Calculated properties

Compound; Symmetry; Functional; CdIn4As4Se–CdTl4As4Se mixing energy (R3m endmembers as reference) [meV/atom]
In3TlCdAs4Se; R3m; GGA-PBE; 2.067